DFT results

Formula  Case  Theory  Remark  Result
aluminium nitride  (N_i–Ge_Al) defect complex, charge -2, atom: Ge with 4 N at 1.76 to 1.91 Å, part of the defect  r²SCAN  -  Bader charge of Ge (ground state) 1.95 e
bare Cu(111)  Ge atom (bonded to 3 H, and to 3 Cu of the surface; one of 2 alike) of intact adsorbed Ge2H6, coverage 1.14 per nm²  r2SCAN on r2SCAN+rVV10 geometries  partly dissociated, with a bond stretched by over 18%; at best metastable, as a reacted form is lower  Bader charge of Ge (ground state) 0.78 e; Bader charge of Ge (with the core hole, counting its charge) 0.64 e; adsorbate's gain of Bader electrons with the core hole (which overstates the charge transfer) 0.90